Simulation summary

Task: estimate the SevenNet-0 (machine-learned potential) result for rock-salt niobium carbide (-0.8% biaxial strain parallel to (001)).
Answer: lowest optical phonon at the zone centre (negative if imaginary) 359.4 cm⁻¹